According to r²SCAN, Pt2AgAu in R3m has a N(EF) with SOC of 0.56 per eV per atom.
According to r2SCAN+rVV10, Bi4InLa2 in P-4m2 has a N(EF) with SOC of 0.35 per eV per atom.
At the r²SCAN level, Ir2MoMg in P4/mmm shows a N(EF) with SOC of 0.56 per eV per atom.
According to r²SCAN, Sn5Ni6Ca3 in Immm has a N(EF) with SOC of 0.61 per eV per atom.
At the r²SCAN level, Nb4AgAu5 in P4/mmm shows a N(EF) with SOC of 0.65 per eV per atom.
According to r²SCAN, ZnAuPdMg in Pmmm has a N(EF) with SOC of 0.33 per eV per atom.
At the r²SCAN level, WTa3 in R-3m shows a N(EF) with SOC of 1.02 per eV per atom and an E_coh with spin-orbit coupling of 7.56 eV/atom.
At the r²SCAN level, Sn4Co4La3 in I-43m shows a N(EF) with SOC of 0.43 per eV per atom.